Simulation summary

Crystal; Space group; System; Functional; Remark; Result; experiment
hexagonal MoP; -; ε_biax = +2% in the (11-20) plane; r2SCAN meta-GGA; -; "electronic DOS in a window of about ±0.2 eV centered on the Fermi energy 0.383 states/eV per atom; avg. Fermi velocity v_F 6.247 10⁵ m/s; strain energy per atom 17.14 meV atom⁻¹; average of the two in-plane principal stresses (tension taken as positive) 9.285 GPa"; -
HfTi5Sn4; P4/m, no. 83; +1.5% biaxial strain parallel to (001), zero out-of-plane strain; r²SCAN-L; -; electronic DOS in a window of about ±0.2 eV centered on the Fermi energy 0.943 states/eV per atom; -
NpCo2; Fd-3m, no. 227; ε_biax = +1.5% in the (001) plane; r2SCAN meta-GGA; -; "electronic DOS in a window of about ±0.2 eV centered on the Fermi energy 1.634 states/eV per atom; electron spin polarization in an energy window around E_F 58.54 %; maximum spin magnetic moment on a single atom 3.436 μB"; unstrained NpCo2 (cubic Laves phase (MgCu2 type), Fd-3m): ordered moment = 0.5 μB (for Np, neutron diffraction or Mössbauer)
Zr3Nb3Ir2; Pmm2; on the lattice of Ti3Nb3Ir2; r²SCAN+D3(BJ)-ATM+SOC; -; electronic DOS in a window of about ±0.2 eV centered on the Fermi energy 0.678 states/eV per atom; -
Cd3SbCl3; Pm-3m, no. 221; -; sX-LDA; -; electronic DOS in a window of about ±0.2 eV centered on the Fermi energy 0.032 states/eV per atom; -
Sc2PtAl4Pb2; I4/mmm, no. 139; cell parameters taken from Sc2PtAl4Ge2; TPSS; -; electronic DOS in a window of about ±0.2 eV centered on the Fermi energy 0.318 states/eV per atom; -
GaBiS; R-3m; -; rev-vdW-DF2; -; electronic DOS in a window of about ±0.2 eV centered on the Fermi energy 0.263 states/eV per atom; -
Heusler MnCo2Si; Fm-3m; -; MS-PBEl; -; "electronic DOS in a window of about ±0.2 eV centered on the Fermi energy 0.308 states/eV per atom; avg. Fermi velocity v_F 5.043 10⁵ m/s; electron spin polarization in an energy window around E_F 100 %; maximum spin magnetic moment on a single atom 3.042 μB"; ordered moment = 3.6 μB (L21, for Mn)
MgCo2AsP; I4mm, no. 107; -; r2SCAN meta-GGA; -; electronic DOS in a window of about ±0.2 eV centered on the Fermi energy 0.597 states/eV per atom; -
ZrTiTe4; P2/m; -2% uniaxial strain along [001]; r²SCAN+D3(BJ); doubtful; electronic DOS in a window of about ±0.2 eV centered on the Fermi energy 0.300 states/eV per atom; -
Zr2Zn3Al3; Pmmm, no. 47; -; r2SCAN meta-GGA; -; electronic DOS in a window of about ±0.2 eV centered on the Fermi energy 0.281 states/eV per atom; -
Ca2CuO3; Immm, no. 71; pressure: 15 GPa; DFT (PBEsol); -; electronic DOS in a window of about ±0.2 eV centered on the Fermi energy 0.110 states/eV per atom; -
anti-NiAs-type NbN; -; P = 1.5 GPa, initial structure type NiAs; r2SCAN meta-GGA; -; "electronic DOS in a window of about ±0.2 eV centered on the Fermi energy 0.283 states/eV per atom; avg. Fermi velocity v_F 4.761 10⁵ m/s; enthalpy with the P63/mmc phase taken as zero -37.14 meV atom⁻¹"; -
CaPt2GaPb; P4/nmm, no. 129; ε_biax = -2.4% in the (001) plane; r2SCAN meta-GGA; -; "electronic DOS in a window of about ±0.2 eV centered on the Fermi energy 0.437 states/eV per atom; average of the two in-plane principal stresses (tension taken as positive) -1.967 GPa"; -
Ru7Pb3; C2/m, no. 12; -; r2SCAN meta-GGA; -; electronic DOS in a window of about ±0.2 eV centered on the Fermi energy 1.162 states/eV per atom; -
Rh3Ni5; I-4m2, no. 119; -; DFT-LDA; -; "electronic DOS in a window of about ±0.2 eV centered on the Fermi energy 1.847 states/eV per atom; electron spin polarization in an energy window around E_F -17.94 %; maximum spin magnetic moment on a single atom 0.486 μB"; -
MnP-type PdSi; -; +0.75% uniaxial strain parallel to [010]; DFT (PBEsol); -; "electronic DOS in a window of about ±0.2 eV centered on the Fermi energy 0.233 states/eV per atom; strain energy per atom 0.231 meV atom⁻¹; σ_uniaxial (tensile > 0) 0.696 GPa"; -
WTi2SiC4; P3m1, no. 156; -; DFT (PBEsol); -; electronic DOS in a window of about ±0.2 eV centered on the Fermi energy 0.328 states/eV per atom; -
Co4Al3Ge; P4/mmm, no. 123; pressure: 10 GPa; HSE06 hybrid DFT; -; "electronic DOS in a window of about ±0.2 eV centered on the Fermi energy 0.129 states/eV per atom; electron spin polarization in an energy window around E_F 13.39 %; maximum spin magnetic moment on a single atom 1.003 μB"; -
Nb3B2; P4/mbm, no. 127; +3% uniaxial strain parallel to [110]; OFR2; -; electronic DOS in a window of about ±0.2 eV centered on the Fermi energy 0.273 states/eV per atom; -
PdSn4; Ccce, no. 68; ε_biax = +2% in the (001) plane; OFR2; doubtful; electronic DOS in a window of about ±0.2 eV centered on the Fermi energy 0.368 states/eV per atom; -
YFe2C6; P-31m, no. 162; -; WC; doubtful: the cell's symmetry or starting geometry may have kept it from a lower structure; electronic DOS in a window of about ±0.2 eV centered on the Fermi energy 0.509 states/eV per atom; -
Zr5Mo2; I4/mmm; on the lattice of Nb5Mo2; HSE03; -; electronic DOS in a window of about ±0.2 eV centered on the Fermi energy 1.171 states/eV per atom; -
LaFePdSb2; P4/nmm; -; DFT (PBEsol); -; electronic DOS in a window of about ±0.2 eV centered on the Fermi energy 0.799 states/eV per atom; -
Y2Nb3FeGe4; C222, no. 21; -; v2-sregTM; -; "electronic DOS in a window of about ±0.2 eV centered on the Fermi energy 0.462 states/eV per atom; electron spin polarization in an energy window around E_F 35.03 %; maximum spin magnetic moment on a single atom 2.476 μB"; -
Ca2Ni4AgBi3; P-4m2, no. 115; -; r2SCAN meta-GGA; -; electronic DOS in a window of about ±0.2 eV centered on the Fermi energy 0.536 states/eV per atom; -
NbS; Fm-3m; -; LDA (VWN); -; "electronic DOS in a window of about ±0.2 eV centered on the Fermi energy 0.933 states/eV per atom; avg. Fermi velocity v_F 6.995 10⁵ m/s"; -
Ta3Fe5; R32, no. 155; -; LAK; -; "electronic DOS in a window of about ±0.2 eV centered on the Fermi energy 0.634 states/eV per atom; electron spin polarization in an energy window around E_F -18.93 %; maximum spin magnetic moment on a single atom 2.590 μB"; -
Si5C3; P-4m2, no. 115; -; DFT (PBEsol); doubtful; electronic DOS in a window of about ±0.2 eV centered on the Fermi energy 0.291 states/eV per atom; -
rock-salt SiC; -; -; optB88-vdW; -; electronic DOS in a window of about ±0.2 eV centered on the Fermi energy 0.139 states/eV per atom; -
CoAgCu2; Pmm2; -; r²SCAN+rVV10; -; "electronic DOS in a window of about ±0.2 eV centered on the Fermi energy 0.423 states/eV per atom; electron spin polarization in an energy window around E_F -39.70 %; maximum spin magnetic moment on a single atom 2.041 μB"; -
beta-Nb2C; P-31m, no. 162; -; MS2; -; electronic DOS in a window of about ±0.2 eV centered on the Fermi energy 0.412 states/eV per atom; -